DFT results

[optB86b-vdW] Hf2MnN (Cmcm) (remark: doubtful: it includes the strain energy of another functional's geometry): ΔEf = -0.90 eV per atom